Calculated properties

r2SCAN run on vanadium nitride (VN) [#187], H diffusing interstitially, highest saddle point for 3D diffusion, H coordinated by 1 N, host N displaced from lattice sites (remark: rough, from a coarse k-mesh) finished: V_rel = 3.9 Å³
r2SCAN run on Nb [Im-3m], interstitial B, in the lowest form on its migration path (remark: the same calculation in PBEsol missed its lab check) finished: V_rel = 11.2 Å³
HSE06 run on zinc-blende SiC, pair made of P at the Si position and an interstitial H atom, lowest-energy configuration for each charge state (remark: not checked against measurements) finished: Ω_rel at q = 0 = -0.4 Å³, biaxial strain coefficient of the formation energy, (001) plane, tensile strain positive, charge state q = 0 = 7 meV/%, slope of defect formation energy vs. axial tensile strain, uniaxial stress in the [110] direction, q = 0 = 4 meV/%
HSE06 run on indium gallium zinc oxide (InGaZnO₄) [#10], pair made of Al at the Zn position and Li at the Zn position, cation-ordered structure, lowest-energy configuration for each charge state (remark: not checked against measurements) finished: relaxation volume at charge +1, Fermi level at the top of the valence band = -4.1 Å³, V_rel (q = +1, E_F = CBM) = -0.4 Å³